{"formula": "orthorhombic B2FeNi", "sg": "Amm2", "case": "-1.5% biaxial strain in the (001) plane", "xc": "DFT (PBEsol)", "longest Fe bond length in the first coordination shell [Å]": 2.113, "strain perpendicular to the (001) plane [%]": 1.218}
{"formula": "orthorhombic FeW", "sg": "Cmmm", "case": "+2% uniaxial strain along [001]", "xc": "DFT (PBEsol)", "longest Fe bond length in the first coordination shell [Å]": 3.099, "mean transverse strain ε_trans [%]": -0.508}